Calculated properties

| crystal | space group | functional | result |
|---|---|---|---|
| LaZn3Si2 | C2/m | r²SCAN | spectral width of the hyperbolic regime 0.00 eV; average interband contribution to Im(ε) in the 800–2500 nm range 41 |
| Bi1 Ge1 K1 O4 | P2_1/m, no. 11 | r2SCAN shifted to the HSE06 gap | n(589 nm) at 11° from c 1.85; refractive index along the b axis at 589 nm 1.88; refractive index at 589 nm for light polarized at 34° to a 1.92 |
| Ag1 Ni1 O12 P4 | C2/c, no. 15 | r2SCAN+U | magnetization M 0.0 μ_B/atom |
| Mn2 O20 Ta6 Zn3 | P1, no. 1 | r2SCAN+U | 300 K effective density of valence-band states NV 4.7e+20 cm^-3; spacing between the uppermost valence band and the next one of like spin 0.29 eV; magnitude of the VBM offset between spin channels 0.03 eV |
| F2 O6 Pt1 S2 | P-3, no. 147 | r2SCAN+rVV10 shifted to the HSE06 gap | absorption threshold for vertical transitions at α = 1 μm⁻¹ 4.27 eV; calculated absorption threshold measured from the band-gap energy 0.91 eV; absorption threshold for vertical transitions at α = 10 μm⁻¹ 4.55 eV; direct absorption coefficient at 589 nm 0.00 per μm; theoretical maximum power conversion efficiency of a 0.5 μm thick solar cell from direct absorption 0.0 % |
| Mg1 O16 Ti3 V5 | P1, no. 1 | r2SCAN+U | nearest-neighbour V–O distance 1.75 angstrom; nearest-neighbour Ti–O distance 1.82 angstrom; nearest-neighbour Mg–O distance 1.94 angstrom |
| Al1 Ge7 Ti4 | I-4m2, no. 119 | r²SCAN | reflectance (λ = 450 nm) 53 %; reflectance (λ = 550 nm) 55 %; reflectance (λ = 633 nm) 54 %; reflectance (λ = 650 nm) 54 % |
| O3 Pt1 Yb1 | Cmcm, no. 63 | r²SCAN | E_form -1.9 eV/atom |
| As1 K2 S3 | C2/m, no. 12 | r2SCAN+rVV10 | E_hull 33 meV/atom; cohesive energy per atom 3.29 eV/atom; ρ_calc 2.30 g/cm^3 |
| W2RuB2 | Immm | r²SCAN | density of states at the Fermi level with spin-orbit coupling 0.36 per eV per atom; spin-orbit-corrected cohesive energy E_coh 7.03 eV/atom |
| F6 In1 Na1 W1 | P-31c, no. 163 | r2SCAN+U | depth of the opposite-spin VBM below the overall VBM 1.12 eV; CBM offset between the two spin channels 0.92 eV |
| Na3 S6 Sm1 Tb2 | C2/m, no. 12 | r²SCAN | conduction-band effective mass along a 0.49 m_0; electron mass parallel to the b-axis 0.49 m_0; effective electron mass along c* 0.71 m_0 |